Benchmark for tetragonal CHN

Lattice constant a: calculated: HSE06+D3 4.424 Å | experiment: 4.63 Å (phase I (tetragonal, high-temperature), diffraction)
Lattice constant c: calculated: HSE06+D3 4.251 Å | experiment: 4.34 Å (tetragonal, 193 K)